[transition-state theory on optB88-vdW//r2SCAN+rVV10] clean Cu(111), reaction RuO4 → RuO4* (between the inhibitors) at a full inhibitor layer of 1,2,4-triazole (bound by triazole → C2H2N3* + ½ H2; 5.4 per nm²), 1.48 nm² supercell, gas pressure 10 Pa (remark: not checked against measurements; from a constrained structure, not a true saddle; the inhibitors move aside, over an unknown barrier; the top may be a constrained point on the way into the layer; with estimated vibrations): activation energy for reaction out of the adsorbed state from the Arrhenius equation at 250 °C = 0.42 eV, log10[k(250 °C)/s⁻¹] for the adsorbed precursor state reacting = 8.0, base-10 logarithm of the reactive sticking coefficient, 250 °C = -3.9
[transition-state theory on rev-vdW-DF2//r2SCAN+rVV10] amorphous TiO2 with 4.1 OH per nm², reaction O-H* + Ru(tmm)(CO)3 → O-Ru(CO)3(tmm·H)* (Ru(tmm)(CO)3 = tricarbonyl(trimethylenemethane)ruthenium) at a full inhibitor layer of pyridine (bound by pyridine + H* → C5H6N*; 1.4 per nm²), less one molecule per cell,, 1.46 nm² cell, gas at 10 Pa (remark: not checked against measurements; one patch of a glass that a learned potential made; with estimated vibrations): activation energy for reaction out of the adsorbed state from the Arrhenius equation at 250 °C = 0.85 eV, log10[k(250 °C)/s⁻¹] for the adsorbed precursor state reacting = 4.5, decadic logarithm of the reverse reaction rate constant, k in s⁻¹, at 250 °C = 2.9, log10 of the forward rate per site in s⁻¹ at 250 °C, ignoring the reverse reaction = -4.6
[transition-state theory on ωB97M-V//r2SCAN+rVV10] amorphous Si₃N₄, surface groups: 4.3 NH₂/nm² + 4.3 NH/nm², reaction N-H* + HfCl4 → N-HfCl3* + HCl at a full inhibitor layer of CF3COOH (bound by CF3COOH + NH2* → C2O2F3* + NH3; 3.4 per nm²), 1.16 nm² supercell, gas pressure 10 Pa (remark: not checked against measurements; from a constrained structure, not a true saddle; its edge-sharing tetrahedra may be unusually reactive; one patch of a glass that a learned potential made; the slab has a lower form; with estimated vibrations): activation energy for reaction out of the adsorbed state from the Arrhenius equation at 250 °C = 1.50 eV, log10[k(250 °C)/s⁻¹] for the adsorbed precursor state reacting = -1.4, decadic logarithm of the reverse reaction rate constant, k in s⁻¹, at 250 °C = 10.2, base-10 logarithm of the reactive sticking coefficient, 250 °C = -8.3
[transition-state theory on optB88-vdW//r2SCAN+rVV10] non-crystalline SiO₂ with 4.1 surface OH groups per square nanometer, reaction O-H* + Mo(PhEt)2 → O-Mo(PhEt)(PhEt·H)* (Mo(PhEt)2 = bis(ethylbenzene)molybdenum) at a full inhibitor layer of (dimethylamino)trimethylsilane (bound by SiMe3(NMe2) + H* → SiC3H9* + C2H7N; 2.8 per nm²), less one molecule per cell,, 1.45 nm² supercell, gas pressure 10 Pa (remark: not checked against measurements; a spectator ligand has slipped on or left its metal; from a constrained structure, not a true saddle; one patch of a glass that a learned potential made; the slab has a lower form; with estimated vibrations): activation energy for reaction out of the adsorbed state from the Arrhenius equation at 250 °C = 2.44 eV, log10[k(250 °C)/s⁻¹] for the adsorbed precursor state reacting = -10.8, decadic logarithm of the reverse reaction rate constant, k in s⁻¹, at 250 °C = -1.9, base-10 logarithm of the reactive sticking coefficient, 250 °C = -19.1
[transition-state theory on optB88-vdW//r2SCAN+rVV10] amorphous Ta2O5 with 4.7 OH per nm², reaction O-H* + Hf(NO3)4 → O-Hf(NO3)3* + HNO3, 1.27 nm² cell, gas at 10 Pa (remark: r2SCAN+rVV10 missed its lab check on sticking probabilities; one patch of a glass that a learned potential made; the saddle may be that of another motion; the slab has a lower form): activation energy for reaction out of the adsorbed state from the Arrhenius equation at 250 °C = 1.24 eV, log10[k(250 °C)/s⁻¹] for the adsorbed precursor state reacting = 1.9, decadic logarithm of the reverse reaction rate constant, k in s⁻¹, at 250 °C = 11.9, base-10 logarithm of the reactive sticking coefficient, 250 °C = 0.0
[transition-state theory on optB88-vdW//r2SCAN+rVV10] bare Ru(0001), reaction OctPO3H2 → C8H18O3P* + H* (by O-H scission; OctPO3H2 = octylphosphonic acid), 1.57 nm² cell, gas at 10 Pa (remark: r2SCAN+rVV10 missed its lab check on sticking probabilities; crowded by its periodic images): activation energy for reaction out of the adsorbed state from the Arrhenius equation at 250 °C = 0.22 eV, log10[k(250 °C)/s⁻¹] for the adsorbed precursor state reacting = 10.8, decadic logarithm of the reverse reaction rate constant, k in s⁻¹, at 250 °C = 2.5, base-10 logarithm of the reactive sticking coefficient, 250 °C = 0.0
[transition-state theory on rev-vdW-DF2//r2SCAN+rVV10] bare Mo(110), reaction Hf(NMe2)4 → C8H23HfN4* + H* (by C-H scission; Hf(NMe2)4 = tetrakis(dimethylamido)hafnium) at a full inhibitor layer of butanethiol (bound by BuSH → C4H9S* + ½ H2; 5.9 per nm²), less one molecule per cell,, 1.54 nm² cell, gas at 10 Pa (remark: not checked against measurements; a higher saddle may lie on the way; an unconfirmed saddle; with estimated vibrations): activation energy for reaction out of the adsorbed state from the Arrhenius equation at 250 °C = 2.54 eV, log10[k(250 °C)/s⁻¹] for the adsorbed precursor state reacting = -15.3, base-10 logarithm of the reactive sticking coefficient, 250 °C = -30.6
[transition-state theory on r2SCAN+rVV10] bare TiN(100), reaction C6H9* + H2 → hexyne + H* at a full inhibitor layer of 3-hexyne (bound by hexyne → C6H9* + ½ H2; 2.8 per nm²), 1.78 nm² cell, gas at 10 Pa (remark: this method missed its lab check on layers' densities and losses): activation energy for reaction out of the adsorbed state from the Arrhenius equation at 250 °C = 0.61 eV, log10(A / s⁻¹) for the reaction from the adsorbed state at 250 °C = 12.4, log10[k(250 °C)/s⁻¹] for the adsorbed precursor state reacting = 6.5, decadic logarithm of the reverse reaction rate constant, k in s⁻¹, at 250 °C = 8.9, Arrhenius activation energy for desorption of the gaseous product at 250 °C = 0.62 eV, log10 of the prefactor of desorption of the gaseous product in s⁻¹ at 250 °C = 17.3
[transition-state theory on optB88-vdW//r2SCAN+rVV10] non-crystalline HfO₂ with 6.7 surface OH groups per square nanometer, reaction OH* + PhPO3H2 → C6H6O3P* + H2O (with further changes of bonds; PhPO3H2 = phenylphosphonic acid), 1.19 nm² supercell, gas pressure 10 Pa (remark: r2SCAN+rVV10 missed its lab check on sticking probabilities; one patch of a glass that a learned potential made; with estimated vibrations): activation energy for reaction out of the adsorbed state from the Arrhenius equation at 250 °C = 0.14 eV, log10[k(250 °C)/s⁻¹] for the adsorbed precursor state reacting = 11.0, base-10 logarithm of the reactive sticking coefficient, 250 °C = 0.0
[transition-state theory on rev-vdW-DF2//r2SCAN+rVV10] hydroxylated hexagonal La₂O₃(0001) slab with a surface OH concentration of 10.0 nm⁻², reaction HfCl4 → HfCl3* + Cl*, 1.20 nm² supercell, gas pressure 10 Pa (remark: this method missed its lab check on sticking probabilities; includes a rearrangement of the surface; other bonds change too; the slab has a lower form; the surface has many forms, and lower ones may exist): activation energy for reaction out of the adsorbed state from the Arrhenius equation at 250 °C = 0.69 eV, log10[k(250 °C)/s⁻¹] for the adsorbed precursor state reacting = 6.2, log10 of the forward rate per site in s⁻¹ at 250 °C, ignoring the reverse reaction = 4.1
[transition-state theory on r2SCAN+rVV10] bare Si0.5Ge0.5(100), with buckled dimers (p(2×2)), reaction Si2H6 → SiH2(SiH3)* + H*, 1.22 nm² cell, gas at 10 Pa (remark: this method missed its lab check on sticking probabilities; a lower path may exist; one random arrangement of the alloy): activation energy for reaction out of the adsorbed state from the Arrhenius equation at 250 °C = 0.13 eV, log10(A / s⁻¹) for the reaction from the adsorbed state at 250 °C = 11.3, log10[k(250 °C)/s⁻¹] for the adsorbed precursor state reacting = 10.0, decadic logarithm of the reverse reaction rate constant, k in s⁻¹, at 250 °C = -1.7, log10 of the forward rate per site in s⁻¹ at 250 °C, ignoring the reverse reaction = 3.7
[transition-state theory on r2SCAN+rVV10] clean W(110), reaction HfCp(NMe2)3 → C11H22HfN3* + H* (by C-H scission; HfCp(NMe2)3 = (cyclopentadienyl)tris(dimethylamido)hafnium) at a full inhibitor layer of butyl(dimethylamino)dimethylsilane (bound by SiMe2(nBu)(NMe2) → SiC8H20N* + ½ H2; 2.0 per nm²), less one molecule per cell,, 1.48 nm² supercell, gas pressure 10 Pa (remark: not checked against measurements; from a constrained structure, not a true saddle; the top may be a constrained point on the way into the layer; with estimated vibrations): activation energy for reaction out of the adsorbed state from the Arrhenius equation at 250 °C = 0.37 eV, log10(A / s⁻¹) for the reaction from the adsorbed state at 250 °C = 12.1, log10[k(250 °C)/s⁻¹] for the adsorbed precursor state reacting = 8.5, decadic logarithm of the reverse reaction rate constant, k in s⁻¹, at 250 °C = -1.4, base-10 logarithm of the reactive sticking coefficient, 250 °C = -2.3
[transition-state theory on optB88-vdW//r2SCAN+rVV10] non-crystalline Al₂O₃ with 7.2 surface OH groups per square nanometer, reaction OH* + Si(nBu)(OH)3 → C4H11O3Si* + H2O (Si(nBu)(OH)3 = butyltrihydroxysilane), 1.11 nm² supercell, gas pressure 10 Pa (remark: r2SCAN+rVV10 missed its lab check on sticking probabilities; one patch of a glass that a learned potential made; the slab has a lower form; with estimated vibrations): activation energy for reaction out of the adsorbed state from the Arrhenius equation at 250 °C = 0.67 eV, log10[k(250 °C)/s⁻¹] for the adsorbed precursor state reacting = 7.3, base-10 logarithm of the reactive sticking coefficient, 250 °C = -0.2
[transition-state theory on r2SCAN+rVV10] Cu₂O(100) with 5.6×10¹⁴ cm⁻² bridging OH (copper native oxide model), reaction O-H* + butanal → O-(butanal·H)*, 1.43 nm² supercell, gas pressure 10 Pa (remark: this method missed its lab check on sticking probabilities): activation energy for reaction out of the adsorbed state from the Arrhenius equation at 250 °C = 1.34 eV, log10(A / s⁻¹) for the reaction from the adsorbed state at 250 °C = 11.8, log10[k(250 °C)/s⁻¹] for the adsorbed precursor state reacting = -1.1, decadic logarithm of the reverse reaction rate constant, k in s⁻¹, at 250 °C = -1.8, log10 of the forward rate per site in s⁻¹ at 250 °C, ignoring the reverse reaction = -7.3
[transition-state theory on ωB97M-V//r2SCAN+rVV10] hydroxylated m-ZrO₂(1̄11), bridging OH coverage 4.5 nm⁻², reaction O-H* + Ru(tmm)(CO)3 → O-Ru(CO)3(tmm·H)* (Ru(tmm)(CO)3 = tricarbonyl(trimethylenemethane)ruthenium) at a full inhibitor layer of trimethoxy(propyl)silane (bound by Si(nPr)(OMe)3 + H* → SiC5H13O2* + CH4O; 2.3 per nm²), 1.33 nm² supercell, gas pressure 10 Pa (remark: not checked against measurements; from a constrained structure, not a true saddle; with estimated vibrations): activation energy for reaction out of the adsorbed state from the Arrhenius equation at 250 °C = 3.72 eV, log10[k(250 °C)/s⁻¹] for the adsorbed precursor state reacting = -22.6, base-10 logarithm of the reactive sticking coefficient, 250 °C = -35.9
[transition-state theory on r2SCAN+rVV10] Cl-passivated Si(100)-2×1 with each dimer atom bonded to one Cl, reaction Mo(CO)6 → Mo(CO)5* + CO, 1.18 nm² supercell, gas pressure 10 Pa (remark: this method missed its lab check on sticking probabilities): activation energy for reaction out of the adsorbed state from the Arrhenius equation at 250 °C = 1.53 eV, log10(A / s⁻¹) for the reaction from the adsorbed state at 250 °C = 13.5, log10[k(250 °C)/s⁻¹] for the adsorbed precursor state reacting = -1.3, decadic logarithm of the reverse reaction rate constant, k in s⁻¹, at 250 °C = 7.9, base-10 logarithm of the reactive sticking coefficient, 250 °C = -15.5